First-principles data

When a substitutional rhenium impurity at the molybdenum site next to a substitutional carbon impurity at the sulfur site in 2H-molybdenum(IV) sulfide (space group P6_3/mmc, no. 194) (2H polytype, at the measured lattice, charge +1, Cs symmetry, local vibrational mode: the 3rd highest of 3) is calculated with r2SCAN, the isotope shift of the harmonic wavenumber (¹³C in place of ¹²C at the defect's C) is -20.5 cm-1.

We ran HSE06 ΔSCF on r²SCAN+rVV10 geometries on a C atom (in C2H6NSb; bonded to 3 H and N; one of 2 alike) of the adsorbed product of the step O-H* + O-Sb(NMe2)2* → (O)2Sb(NMe2)* + HNMe2 (earlier: Sb(NMe2)3 binds at O-H and loses NMe2 as HNMe2) on OH-terminated amorphous SiO2 (4.1 OH nm⁻²) (surface concentration Γ = 0.69 nm⁻²) (remark: not checked against measurements; one small patch, and a learned potential made the glass; the surface is metastable, as it has a lower form; the product may have lower forms; less sure, as electrons probably drifted into a level that the hole pulls down) and found that its core-level C 1s binding-energy shift (relative to C bonded to 3 H and N in gaseous Sb(NMe2)3) is 0.20 eV.

We ran LAK ΔSCF on r²SCAN geometries on an O atom (neighbours Zn at 1.92 Å (which has 5 O), In at 2.14 Å (5 O), In at 2.28 Å (6 O), In at 2.44 Å (5 O)) in amorphous InGaZnO_x (In/Ga/Zn molar ratio 3/2/1) (no defects, quench #4) (remark: not checked against measurements; a learned potential made the glass) and found that its core-level O 1s binding-energy shift (relative to its element's mean in the defect-free film) is -0.37 eV.

We ran r²SCAN+rVV10 on a parallel-aligned van der Waals bilayer of MgBr2 atop GaSe undergoing the AbbA BcA to AbbA CaB sliding transition (stacking sequence read from the bottom up, capital letters denote anions, lattice-matched by strain) (remark: not checked against measurements) and found that its lattice constant is 3.774 Å, its biaxial strain of the GaSe layer is 0.61 %, its biaxial strain of the MgBr2 layer is -1.23 %, its change in the electrostatic potential step (vacuum above minus below) is 5.8 mV, its switchable 2D polarization (half the magnitude of the change in the vertical dipole per area) is 0.026 pC/m and its interlayer binding energy (in AbbA BcA stacking) is 12.73 meV/Å².

When elemental ruthenium (Ru) (space group Fm-3m, no. 225) (uniaxial tension along [111] superimposed on a constant hydrostatic tensile stress of 2 GPa, other stress components relaxed, stress and strain relative to the hydrostatic state) is calculated with r2SCAN (remark: past the first instability in r2SCAN), the transverse strain (along [1-10], at 5% tensile strain) is -0.8 %, the transverse strain (along [1-10], at 7.5% tensile strain) is -1.1 %, the transverse strain (along [1-10], at 10% tensile strain) is -1.4 %, the transverse strain (along [1-10], at 12.5% tensile strain) is -1.7 %, the transverse strain (along [1-10], at 15% tensile strain) is -2.0 % and the transverse strain (along [1-10], at 17.5% tensile strain) is -2.3 %.

When a substitutional gallium impurity at the aluminum site next to a substitutional carbon impurity at the aluminum site in corundum (aluminium oxide) (charge +2, spin 1/2, about C1 symmetry, nucleus: O with 4 Al at 1.88 to 2.04 Å, 2.43 Å from the atom with the most spin) is calculated with DD-PBE0 on HSE06 geometries, the isotropic ¹⁷O hyperfine coupling a is -26.5 MHz, the axial ¹⁷O hyperfine coupling b (A∥ = a + 2b) is -25.0 MHz, the quadrupole coupling eQVzz/h of ¹⁷O is -0.94 MHz and the net spin on the atom (in its Voronoi cell) is 0.141 electrons.

When TS2 (Si(OH)F2-OSiH3 + HF, Si–O cleavage, SiO2 cluster model, aq.) (no further explicit waters, etchant at 1 mol/L, associative path; at this point: H transfer) is calculated with B3LYP-D4/C-PCM, the Si-O distance (bond to the leaving group) is 1.812 Å and the magnitude of the imaginary frequency is 1432 cm-1.

When the reaction NiCp2(g) + 3 Al(N(CH3)2)3(g) → NiAl3(s) + 9 CH3NCH2(g) + 5 C2H2(g) + 9/2 H2(g) is calculated with RPBE//rev-vdW-DF2 (remark: this method missed its lab check, putting depositions too far uphill), the electronic reaction energy is 17.64 eV, the reaction free energy with each gas at 1 bar (200 °C) is 4.91 eV, the reaction free energy with each gas at 1 bar (300 °C) is 2.67 eV and the reaction free energy with each gas at 1 bar (400 °C) is 0.42 eV.